First-principles data

We ran PBE+D3(BJ) on a 2D sheet of ordered GaSe₀.₅S₀.₅ in P3m1 (3 monolayers) (remark: doubtful) and found that its electron affinity is 4.1 eV.

When a B₂AsSb(112̄0) slab in R3m (film thickness 7.0 Å) is calculated with PBE+D4, the electron affinity is 4.5 eV.